First-principles data

TaIr [No. 141] by r²SCAN => E_form -0.57 eV per atom
Mg₃Sc₂Ru [No. 123], substitutional Ca on the Mg site (Ca_Mg) (next to 12 Mg), site fraction 1/27 by HSE => substitution energy 0.21 eV
FrCuAs [C2/m], (010) surface, 4.1 Å film by r²SCAN => work function Φ 2.82 eV
K₄NiO₄ [No. 12] by GGA-PBEsol => density of states within about 0.4 eV of the Fermi energy 0.650 states/eV per atom, degree of spin polarisation around EF -84.59 %, max. atomic spin moment ms 0.830 Bohr magnetons
HfZr₂TiN₄ [No. 12], neutral N vacancy (V_N) (next to 1 Hf, 2 Ti and 3 Zr), cell size N_atoms = 32 by r²SCAN => density of states within about 0.4 eV of the Fermi energy 0.373 states/eV per atom
Heusler MnFe₂Al, substitutional Ni on the Mn site (Ni_Mn), site fraction 1/8 by HSEsol (remark: not the ground state) => density of states within about 0.4 eV of the Fermi energy 0.485 states/eV per atom, degree of spin polarisation around EF -45.16 %, total spin moment ms of the cell 62.21 Bohr magnetons, max. atomic spin moment ms 2.907 Bohr magnetons
PdBiTe [No. 198] by vdW-DF3-opt1 (remark: doubtful: it includes the strain energy of another functional's geometry) => E_form -0.32 eV per atom
Nb₃B₂ [No. 127], substitutional Au on the Nb site (Au_Nb) (6-fold site), site fraction 1/18 by PET-MAD-S 1.6 (machine-learned potential) => substitution energy 3.86 eV
In₂SbSe [No. 123], (110) slab, thickness t = 8.9 Å by r2SCAN+D4+SOC (remark: doubtful: it includes the strain energy of another functional's geometry) => surface energy per unit area 0.41 J m⁻²
InAl₄Sb₅ [No. 82] by GGA-PBEsol => cell parameter a 9.839 Å, c lattice constant 6.226 Å, crystal density 4.582 g/cm3, average nearest-neighbor distance 2.680 Å, shortest interatomic distance 2.664 Å
InGa₂AlO₆ [No. 15], (100) slab, thickness t = 9.3 Å by HSE => conduction band minimum below the vacuum level 4.00 eV
Ca₃Au₄ [No. 148] by GGA-PBEsol => density of states within about 0.4 eV of the Fermi energy 0.432 states/eV per atom